When ZrTi2NiPd3As4 (Pm) is calculated with r2SCAN, the V/N is 16.7 A^3/atom.

We ran r2SCAN on La2Al3Sn (Pmm2) and found that its ρλ figure of merit along the worst transport axis is 31.7 ×10⁻¹⁶ Ω m².